* rock-salt ZrN, fluorine replacing nitrogen: PBEsol (remark: not checked against measurements) relaxation volume 3.7 Å^3, slope of the defect formation energy versus biaxial strain in the (001) plane (tensile positive) -99 meV/%, dE_f/dε (uniaxial stress ∥ [100], tensile ε > 0) -42 meV/%
* CH₃N(ads) → CH₂N(ads) + H(ads) on Al-terminated γ-TiAl(110): harmonic transition-state theory on r²SCAN+rVV10//rev-vdW-DF2 (remark: the same calculation in rev-vdW-DF2 missed its lab check on barriers; the slab's lower magnetic state isn't used) base-10 logarithm of the forward reaction rate constant in s⁻¹ at 200 °C 2.0, base-10 logarithm of the forward reaction rate constant in s⁻¹ at 300 °C 3.7, base-10 logarithm of the forward reaction rate constant in s⁻¹ at 400 °C 5.0, base-10 logarithm of the per-site reverse rate constant in s⁻¹ at 300 °C and unit coverages 2.3
* adsorbate-free W(110), C atom (bonded to 3 H and C) of intact adsorbed acetic acid, coverage 0.88 per nm²: r²SCAN+rVV10 (remark: at best metastable, as a reacted form is lower) shortest C–H bond 1.09 Å, longest C–H bond 1.10 Å, C-C bond distance 1.50 Å, vertical position with respect to the top non-H surface atom prior to adsorption 3.3 Å
* BeSe in F-43m, no. 216, 1/6[11-2](111) slip, in the glide set: HSE06 on r²SCAN geometries (remark: not checked against measurements) unstable stacking fault energy γ_usf with relaxation only normal to the slip plane 1018 mJ/m², generalized stacking fault energy (GSFE) at the end of the slip path, relaxed only normal to the fault plane 36.8 mJ/m²
* amorphous InGaZnO4 (cooled at 3 K/ps), Zn atom (bonded to 5 O; 2.87 Å from the defect) at interstitial H (charge -1; as H on metal; nearest metals In at 1.8 Å, Ga at 2.7 Å, Zn at 2.9 Å, Ga at 2.9 Å and In at 2.9 Å): HSE06 on r²SCAN geometries (remark: such values missed their lab check; a learned potential made the glass; usually not the lowest form at this charge; includes a lasting rearrangement of the glass; the sign means little, as η is near 1) zinc-67 quadrupolar coupling C_Q -18.6 MHz
* clean copper (111) surface, HfCl4 adsorbed on a full inhibitor layer of benzenethiol (bound by PhSH → C6H5S* + ½ H2; 5.4 per nm²), less one molecule per cell,, 1.48 nm² cell: rev-vdW-DF2//r²SCAN+rVV10 (remark: not checked against measurements) adsorption energy of the intact molecule, negative when bound -0.29 eV
* a-Al₂O₃ with a surface OH coverage of 7.2 per nm², reaction PCl3 → PCl2* + Cl*, 1.11 nm² cell: ωB97M-V//r²SCAN+rVV10 (remark: not checked against measurements; one patch of a glass that a learned potential made; other bonds change too; the slab has a lower form) adsorbed-product state energy with respect to the isolated reactants (with annealing of the surface) -1.03 eV
* amorphous In-Ga-Zn-O (In:Ga:Zn = 5:1:6), Zn atom (neighbours O at 1.97, 1.98 and 2.12 Å; H at 1.60 Å; nearest metal Zn at 2.59 Å; 1.6 Å from the defect) at interstitial H (charge -1; as H on metal; nearest metals Zn at 1.6 Å, Zn at 1.7 Å, In at 2.7 Å, In at 3.4 Å and Ga at 3.6 Å): LAK ΔSCF on r²SCAN geometries (remark: not checked against measurements; a learned potential made the glass; usually not the lowest form at this charge; includes a lasting rearrangement of the glass; without the cell's charged background, about 0.2 eV higher per unit of positive charge) zinc 2p core-level binding energy minus its mean value in the film without defects 0.16 eV
* hydroxylated m-HfO₂(-111) with 2.3 terminal and 2.3 bridging OH groups per nm², band of the skeletal bend at C bonded to Mo and O (mixed with the skeletal bend at Mo bonded to five C and O; the 2nd highest in wavenumber of 3 such; one mode per cell) at the reacting site after the step Mo(CO)6 → Mo(CO)5* + CO, 1.3 nm² cell: r²SCAN+rVV10 (remark: the product may have lower forms) assigned motion's contribution to the vibrational band 40 %
* wurtzite GaN in P6₃mc, no. 186, lithium hopping between interstitial positions, path: the lowest for long-range travel along one line, charge +1: r2SCAN (remark: not checked against measurements) migration barrier 1.16 eV, migration volume ΔV_m = ∂E_m/∂P 1.5 Å^3, rate of change of the diffusion barrier with equibiaxial tensile strain in the (001) plane -91 meV/%, change in migration barrier per unit tensile strain, uniaxial stress along [100] -31 meV/%
* monoclinic ZrO2 in P21/c, interstitial H next to interstitial O, charge 0, spin 1/2, about C1 symmetry, nucleus: Zr with 8 O at 2.10 to 2.40 Å, 2.21 Å from the atom with the most spin: DD-PBE0 on HSE06 geometries (remark: this charge is never the stable one) Voronoi spin population of the atom -0.009 electrons
* InSb in F-43m, N on Sb's site at the intrinsic stacking fault on (111), charge 0: HSE06 on r²SCAN geometries (VASP) (remark: not checked against measurements; the reference site may not be converged) segregation energy at the site closest to the fault plane (negative = bound) 0.004 eV
* alpha-quartz SiO₂, complex of the oxygen self-interstitial and carbon replacing silicon, charge +1, spin 1/2, about C1 symmetry, nucleus: Si with 4 O at 1.61 Å, 3.2 Å from the atom with the most spin: r²SCAN on HSE06 geometries (remark: the isotropic part lacks core polarization) ²⁹Si isotropic hyperfine coupling constant 0.57 MHz, axial spin-dipolar term b of the ²⁹Si A-tensor (A∥ = a_iso + 2b) -0.34 MHz
* gas-phase reaction Mo(NMe2)4 + H2O → Mo(NMe2)3(OH) + HNMe2: PBE0-D3(BJ) absolute value of the TS imaginary frequency 924 cm^-1, R_TS(O-H) for bond breaking 1.221 Å, R_TS(Mo-N) for bond breaking 2.120 Å, forming N-H bond length in the transition state 1.255 Å, forming Mo-O bond length in the transition state 2.318 Å
* BaSnO₃ perovskite, (001) film at -3% biaxial strain, space group I4/mcm, pseudocubic axes a ≤ b: PBEsol (remark: not checked against measurements) cell length a 3.999 Å, length of lattice vector b 3.999 Å, c-axis lattice constant 4.234 Å, V per formula unit 67.70 Å^3, mean interoctahedral B–X–B bond angle 169.6 °
* PF₃(ads) → PF₂(ads) + F(ads) on NiAl(110) with mixed Al/Ni termination: r²SCAN+rVV10//rev-vdW-DF2 (remark: the same calculation in rev-vdW-DF2 missed its lab check) E_a from the adsorbed reactant 0.84 eV, apparent activation energy relative to the gas-phase reactant -0.55 eV
* a free-standing (0001) film of 6 cation layers cut from wurtzite (P63mc) ZnO, 2×2 cell, with 2 × (Cl⁻ added on the positive face and H⁺ added on the negative face) per 36 Å² cell: r²SCAN+rVV10 (remark: not checked against measurements) polar displacement at the film centre normalised to bulk, projected on the bulk polarisation direction 103 %, magnitude of the in-plane relative cation–anion displacement in the middle of the slab 0.002 Å, polar displacement of cations relative to anions at the film center, toward the positive surface 0.641 Å
* gas-phase dissociative electron attachment e⁻ + MgH(NHMe) → Mg(NHMe) + H⁻: CCSD(T)//ωB97X-D3(BJ) (remark: not checked against measurements) thermochemical threshold at 0 K 2.26 eV
* wurtzite-type GaN with lanthanum substituted on 33.3% of the cation sites, (0001) film at 0% biaxial strain, one quasi-random Ga32La16N48 cell: r²SCAN+rVV10 mass density ρ 6.301 g/cm^3, effective polar phonon frequency perpendicular to the c axis 364 cm^-1, effective polar phonon frequency (∥ c) 342 cm^-1
* Pd₂Si in P-62m, no. 189, palladium vacancy, the 3g Pd site: RPBE + defect scattering theory (remark: not checked against measurements; the crystal distorts easily, so it may depend on the cell) Tr(Δρ_0)/(3c) (c → 0) 11.2 μΩ cm per at.%
* gas-phase reaction Cu(OiPr) → Cu(OH) + propene: PBE0-D3(BJ) (remark: not checked against measurements) heat of reaction at 298 K (ΔH, negative if exothermic) 69.8 kJ/mol, molar reaction entropy Δ_rS_m at 298 K and 1 bar 170 J/(mol K)
* SnO2 (P42/mnm) with F on 2.08% of the O sites (1.1×10²¹ cm⁻³), periodic array of neutral dopants, at the undoped r2SCAN lattice, no spin-orbit coupling: HSE06 on r²SCAN geometries (remark: this method missed its lab check) rigid-band blue shift of the absorption edge of the undoped host at the same electron density 1.510 eV, optical mass for the same number of electrons added to the frozen bands of the undoped host 0.386 m₀, rigid-band unscreened plasma energy of the pristine host at equal electron density 2.03 eV
* bare Mo(110), bis(ethylcyclopentadienyl)ruthenium adsorbed on a full inhibitor layer of trimethoxy(propyl)silane (bound by Si(nPr)(OMe)3 → SiC5H13O2* + CH2O* + ½ H2; 2.0 per nm²), 1.54 nm² cell: transition-state theory on r²SCAN+rVV10 (remark: not checked against measurements; with estimated vibrations) molecular desorption activation energy from the local Arrhenius slope at 250 °C 0.67 eV, log10 of the prefactor of molecular desorption in s⁻¹ at 250 °C 18.2, lg(k_des/s⁻¹), molecular desorption, T = 150 °C 10.2, lg(k_des/s⁻¹), molecular desorption, T = 250 °C 11.8, lg(k_des/s⁻¹), molecular desorption, T = 350 °C 12.8
* SnO₂ (space group P42/mnm) with 3.12% of the Sn atoms replaced by Ge (8.6×10²⁰ cm⁻³), periodic array of neutral dopants, at the undoped r2SCAN lattice, no spin-orbit coupling: HSE06 on r²SCAN geometries (remark: not checked against measurements) folding-corrected conduction band slope dE/dk relative to the undoped band's, at the energy one electron per dopant would fill up to 1, spectral weight retained by the unfolded CB at the energy that one electron per dopant would fill it to 99 %, fraction of conduction-band weight on germanium at the level one electron per dopant would fill to 1.9 %, contribution of the replaced host atom to the conduction band before doping, at the Fermi level for one electron per dopant 1.8 %
* N₂H₄(ads) → 2 NH₂(ads) on HfN(100) with Hf/N termination: harmonic transition-state theory on rev-vdW-DF2 (remark: this method missed its lab check on barriers; the program warned about an electronic state) base-10 logarithm of the forward reaction rate constant in s⁻¹ at 200 °C 11.6, base-10 logarithm of the forward reaction rate constant in s⁻¹ at 300 °C 12.0, base-10 logarithm of the forward reaction rate constant in s⁻¹ at 400 °C 12.2, base-10 logarithm of the per-site reverse rate constant in s⁻¹ at 300 °C and unit coverages -12.8, log10 of the reaction probability per gas-surface collision at 300 °C 0.0
* Ir atom adsorbed on free-standing defective graphene with a tetravacancy, one C and its first-neighbour shell being absent, where it lands: r²SCAN+rVV10 Bader charge on the Ir atom 0.55 e, minimum Ir–C separation 2.02 Å
* ZrO₂ (polar orthorhombic Pca2₁) doped with Sc on 6.25% of the cation sublattice and charge-balanced by vacancies on 1.56% of O sites, clamped to the polar phase's (001) plane at +1% biaxial strain, in its own lowest orientation, one quasi-random Zr30Sc2O63 cell: r2SCAN (remark: not checked against measurements) relative energy with respect to the ferroelectric Pca2_1 film -5.3 meV per formula unit
* NaAuIn₂ in Cmcm, no. 63, r2SCAN structure, axes a < c < b: r²SCAN + SOC + Boltzmann transport with a constant mean free path (remark: the same calculation in r2SCAN missed its lab check; the mean Hall coefficient's sign depends on the scattering that is assumed) weak-field ordinary Hall coefficient at 295 K with the magnetic field along the a axis -1.25 ×10⁻¹⁰ m³/C, ordinary Hall coefficient R_0 at 295 K in a weak field parallel to b (negative for electron-like carriers) 1.28 ×10⁻¹⁰ m³/C, weak-field ordinary Hall constant at 295 K for a c-axis field (positive if hole-like) 0.065 ×10⁻¹⁰ m³/C, ordinary ⟨R_H⟩ (295 K, B → 0, orientation average) 0.032 ×10⁻¹⁰ m³/C
* the aqueous cleavage of the Si-O bond of Si(CH3)2(OH)-OSi(OH)3 (a cluster model of a low-k organosilicate) by water (helped by H3PO4), 3 further explicit waters, etchant at 1 mol/L, an alternative to the lowest path found, direct path with no adduct: ωB97M-V/C-PCM//B3LYP-D4 (remark: this method missed its lab check) activation free energy at 25 °C (largest rise from the reactants or any earlier minimum) 110.9 kJ/mol
* amorphous In-Ga-Zn-O (In:Ga:Zn = 2:1:1), O atom (bonded to 1 In and 2 Ga at 1.87 to 2.10 Å), defect-free, quenched sample 1: r²SCAN with semicore states (remark: such values missed their lab check; a learned potential made the glass) oxygen-17 quadrupolar coupling C_Q 4.04 MHz
* two-atom system of uncharged Pd and Xe in free space, lowest electronic state found, relative to the separate atoms: scalar-relativistic MP2 (remark: not checked against measurements; less sure, as one determinant describes the pair poorly) interaction energy at a separation of 0.8 Å 695.5 eV, interaction energy at a separation of 0.9 Å 444.2 eV
* zinc-blende SiGe in F-43m, Sb on Si's site next to interstitial F, an ordered alloy, in its lowest form at each charge: r2SCAN (remark: not checked against measurements) defect relaxation volume for q = 0 19.1 Å^3, lowest (most negative or least positive) strain derivative of the formation energy among defect orientations, (001) biaxial tension, q = 0 -131 meV/%, max. slope of formation energy vs. (001) biaxial tensile strain across orientational variants of the defect, charge 0 -130 meV/%, strain derivative of the defect formation energy for uniaxial stress along [110] (tensile strain positive), charge state 0, minimum over defect orientations -76 meV/%, maximum ∂E_form/∂ε over orientations, uniaxial tension along [110] with lateral relaxation, charge state 0 -50 meV/%